Computed values

According to HSE06, an O vacancy with 2 F added, near the interface between amorphous SiO2 and the amorphous InGaZnO4 beneath it (model 2) (z = 0.4 Å into amorphous SiO2, with z = 0 at interface 1) (remark: one site in one model; includes a wider rearrangement of the stack; not checked against measurements) has a binding energy (positive if bound) relative to 2 separate atoms of interstitial F 5.4 Å into the amorphous SiO2, Fermi level at the VBM of amorphous InGaZnO4 of 3.65 eV, an interstitial-F binding energy (positive if bound) relative to 2 separate F_i 5.4 Å into amorphous SiO2, Fermi energy at the a-InGaZnO4 gap center of 6.28 eV and a binding energy relative to 2 separated F interstitials 5.4 Å deep in amorphous SiO2 (positive for binding), with the Fermi level at the a-InGaZnO4 CBM of 5.43 eV.